At the LDA level, Ta3HfC4 [Pmmm] (on the lattice of Ta3TiC4) shows a DOS near EF (about ±0.2 eV) of 0.303 states/eV per atom.